First-principles data

| formula | system | functional | remark | highest energy on the proposed pathway, relative to the vapour-phase reactant [eV] |
|---|---|---|---|---|
| Ir(111): BH2OC(CF3)(CHC(CF3)(O))* -> BHOC(CF3)(CHC(CF3)(O))* + H* | - | r2SCAN+rVV10//rev-vdW-DF2 | the same calculation in rev-vdW-DF2 missed its lab check; the path may not begin at the reactant's pose; no saddle was found on the path | -3.03 |
| reaction Ru(chd)(CO)3* → Ru(chd)(CO)2* + CO* on Ru(10-15) precovered with 11.8 H per nm² | 1.69 nm² cell, chd: 1,3-cyclohexadiene | rev-vdW-DF2 | this method missed its lab check on clean surfaces' barriers; no saddle, as the path falls straight to the products; the top lies below the separated reactants or products | -2.49 |